Calculated properties

- triclinic Lu$_{2}$Sc$_{4}$TaO$_{12}$ [P1, #1]: r²SCAN frequency of the highest optical mode at Γ in the computed cell 788.1 cm^-1, E$_{mix}$ (ref. Sc$_{6}$TaO$_{12}$ and Lu$_{6}$TaO$_{12}$, both R-3) 5.346 meV atom⁻¹
- rhombohedral Rb$_{3}$Sc$_{2}$AlSb$_{3}$H$_{3}$ [R3, #146]: r²SCAN frequency of the highest optical mode at Γ in the computed cell 1610 cm^-1, E$_{mix}$ (ref. RbScSbH and RbAlSbH, both P3m1) 16.80 meV atom⁻¹
- monoclinic Mg$_{2}$Sc$_{2}$MoWO$_{8}$ [C2/m, #12]: PBEsol (remark: not the ground state; doubtful: the cells may be in different spin or electronic states, so their differences needn't come from the stated change) frequency of the highest optical mode at Γ in the computed cell 662.4 cm^-1
- tetragonal Ag$_{2}$HgSiTe$_{4}$ [I-42m, #121]: r²SCAN frequency of the highest optical mode at Γ in the computed cell 343.4 cm^-1
- orthorhombic Ga$_{3}$AlSb$_{4}$ [Amm2, #38]: PET-OMat-S (machine-learned potential) frequency of the highest optical mode at Γ in the computed cell 311.4 cm^-1
- orthorhombic Al$_{3}$GaP$_{2}$As$_{2}$ [Amm2, #38]: PET-OMAD-S (machine-learned potential) frequency of the highest optical mode at Γ in the computed cell 412.0 cm^-1
- monoclinic Mg$_{2}$PbSe$_{3}$ [C2/m, #12]: PBEsol frequency of the highest optical mode at Γ in the computed cell 294.2 cm^-1
- tetragonal Ca$_{2}$ClFAt$_{2}$ [P-4m2, #115]: rVV10 frequency of the highest optical mode at Γ in the computed cell 287.2 cm^-1
- rhombohedral SrZrN$_{2}$ [R-3m, #166]: PBEsol frequency of the highest optical mode at Γ in the computed cell 586.8 cm^-1
- orthorhombic Rb$_{2}$Na$_{2}$TiSe$_{4}$ [C222, #21]: PET-MAD-S 1.6+D3(BJ) (machine-learned potential) frequency of the highest optical mode at Γ in the computed cell 346.7 cm^-1
- InLi2RbBrCl5 [P1, #1]: r²SCAN frequency of the highest optical mode at Γ in the computed cell 312.4 cm^-1, E$_{mix}$ (ref. RbLi$_{2}$InCl$_{6}$ and RbLi$_{2}$InBr$_{6}$, both R-3) 0.252 meV atom⁻¹
- orthorhombic MgTiPd$_{2}$ [Immm, #71]: EAM (force field) frequency of the highest optical mode at Γ in the computed cell 326.0 cm^-1